{"formula": "dolomite CaMg(CO3)2", "sg": "R-3", "xc": "r2SCAN", "mass per unit volume [g/cc]": 2.88, "signed distance to the hull of all other phases (positive above) [meV per atom]": -6, "atomization energy per atom [eV per atom]": 5.93, "lab value": "density = 2.86 g/cm³"}
{"formula": "Li2CaTeI2", "sg": "R3m", "xc": "HSE06", "calculated min. direct gap [eV]": 4.22}